Crystal & Symmetry & System & Method & Result & lab value \\
\hline
BaMgTe$_{2}$ & #63 & - & HSE06 & calculated smallest valence-to-conduction band gap at the same k-point 2.444 eV & - \\
hexagonal yttrium sesquioxide & #164 & shear strain of +1.8% between the [0001] and [11-20] directions & HSE06 & calculated smallest valence-to-conduction band gap at the same k-point 6.018 eV & unstrained Y2O3 (Ia-3): band gap 5.8 eV \\
GePb$_{2}$Te$_{3}$ & #164 & at p = 2 GPa & optB88-vdW & calculated smallest valence-to-conduction band gap at the same k-point 0.674 eV & - \\
GeSi$_{5}$ & #44 & -2.25% [010] uniaxial strain, lateral dimensions fixed & LDA & calculated smallest valence-to-conduction band gap at the same k-point 0.846 eV & - \\
AlB$_{2}$P$_{2}$As & #119 & - & r²SCAN & calculated smallest valence-to-conduction band gap at the same k-point 0.936 eV & - \\
ordered Mg$_{0.75}$Hg$_{0.25}$S & #215 & - & HSE06 & calculated smallest valence-to-conduction band gap at the same k-point 2.998 eV & - \\
1T-SnSe2 & P-3m1 & +1.12% shear strain between [11-20] and [0001] & HSE06+D3 & calculated smallest valence-to-conduction band gap at the same k-point 1.952 eV; strain energy per atom 0.062 meV atom⁻¹; τ 0.065 GPa & unstrained SnSe2 (CdI2 type, P-3m1): smallest direct gap 1.97 eV (single crystal, 77 K, allowed direct transitions, optical absorption edge) \\
Ag$_{2}$Zn$_{2}$In$_{2}$TeSe$_{5}$ & #1 & - & mBEEF & calculated smallest valence-to-conduction band gap at the same k-point 0.489 eV & - \\
BaAu$_{2}$SiTe$_{3}$Se & #1 & -0.8% [100] uniaxial strain & evGW0@r²SCAN & calculated smallest valence-to-conduction band gap at the same k-point 1.619 eV & - \\
Sn$_{2}$Pt$_{2}$S$_{7}$Te & #8 & shear strain of +5.4% between the [001] and [010] directions & HSEsol & calculated smallest valence-to-conduction band gap at the same k-point 1.319 eV & - \\
α-NaFeO2-type SrHfN2 & R-3m & - & HSEsol & calculated smallest valence-to-conduction band gap at the same k-point 1.741 eV & - \\
CuAuCdGeS$_{3}$Te & #1 & - & HSEsol & calculated smallest valence-to-conduction band gap at the same k-point 0.853 eV & - \\